| formula | space group | method | result |
|---|---|---|---|
| MgSeO4 | Imma | a calculation of effective masses (r2SCAN on HSE06's structure, without spin-orbit coupling) | magnitude of the exchange splitting of the conduction band edge 0.00 eV; splitting between the lowest and next conduction bands at the conduction band minimum 0.92 eV; minimum energy spacing between the highest and second-highest valence bands near the band edge 0.02 eV; smallest principal effective mass of holes 0.98 m₀; energy separation between the VBM and the opposite-spin valence band edge 0.00 eV; splitting between the top two valence bands at the VBM 0.07 eV |
| rutile HfO2 | - | a calculation of effective masses (r2SCAN on HSE06's structure, without spin-orbit coupling) | magnitude of the exchange splitting of the conduction band edge 0.00 eV; splitting between the lowest and next conduction bands at the conduction band minimum 0.13 eV; minimum energy spacing between the highest and second-highest valence bands near the band edge 0.40 eV; smallest principal effective mass of holes 1.98 m₀; effective hole mass m_h* along the direction of largest mass 2.24 m₀; energy separation between the VBM and the opposite-spin valence band edge 0.00 eV |
| AgNa2O4P | Pmn21, no. 31 | a calculation of effective masses (r2SCAN on HSE06's structure, without spin-orbit coupling) | magnitude of the exchange splitting of the conduction band edge 0.00 eV; splitting between the lowest and next conduction bands at the conduction band minimum 2.04 eV; minimum energy spacing between the highest and second-highest valence bands near the band edge 0.00 eV; smallest principal effective mass of holes 2.10 m₀; effective hole mass m_h* along the direction of largest mass 9.47 m₀; energy separation between the VBM and the opposite-spin valence band edge 0.00 eV |
| AuLi2O4P | Pmn21, no. 31 | a calculation of effective masses (r2SCAN on HSE06's structure, without spin-orbit coupling) | magnitude of the exchange splitting of the conduction band edge 0.00 eV; splitting between the lowest and next conduction bands at the conduction band minimum 1.48 eV; minimum energy spacing between the highest and second-highest valence bands near the band edge 0.00 eV; smallest principal effective mass of holes 0.92 m₀; effective hole mass m_h* along the direction of largest mass 5.27 m₀; energy separation between the VBM and the opposite-spin valence band edge 0.00 eV |
| Cl4Se3Zn5 | C2/m, no. 12 | a calculation of effective masses (r2SCAN on HSE06's structure, without spin-orbit coupling) | magnitude of the exchange splitting of the conduction band edge 0.00 eV; splitting between the lowest and next conduction bands at the conduction band minimum 0.45 eV; minimum energy spacing between the highest and second-highest valence bands near the band edge 0.09 eV; smallest principal effective mass of holes 0.27 m₀; energy separation between the VBM and the opposite-spin valence band edge 0.00 eV; splitting between the top two valence bands at the VBM 0.13 eV |
| O8SnZr3 | P-4m2, no. 115 | a calculation of effective masses (r2SCAN on HSE06's structure, without spin-orbit coupling) | magnitude of the exchange splitting of the conduction band edge 0.00 eV; splitting between the lowest and next conduction bands at the conduction band minimum 0.31 eV; minimum energy spacing between the highest and second-highest valence bands near the band edge 0.17 eV; smallest principal effective mass of holes 2.39 m₀; effective hole mass m_h* along the direction of largest mass 5.07 m₀; energy separation between the VBM and the opposite-spin valence band edge 0.00 eV |
| β-TeO2 | Pbca | a calculation of effective masses (r2SCAN on HSE06+D3's structure, without spin-orbit coupling) | magnitude of the exchange splitting of the conduction band edge 0.00 eV; splitting between the lowest and next conduction bands at the conduction band minimum 0.54 eV; minimum energy spacing between the highest and second-highest valence bands near the band edge 0.02 eV; smallest principal effective mass of holes 0.84 m₀; effective hole mass m_h* along the direction of largest mass 2.56 m₀; energy separation between the VBM and the opposite-spin valence band edge 0.00 eV |
| Lu2O7Sn2 | P41212, no. 92 | a calculation of effective masses (r2SCAN on HSE06's structure, without spin-orbit coupling) | magnitude of the exchange splitting of the conduction band edge 0.00 eV; splitting between the lowest and next conduction bands at the conduction band minimum 1.76 eV; minimum energy spacing between the highest and second-highest valence bands near the band edge 0.00 eV; smallest principal effective mass of holes 6.30 m₀; effective hole mass m_h* along the direction of largest mass 17.65 m₀; energy separation between the VBM and the opposite-spin valence band edge 0.00 eV |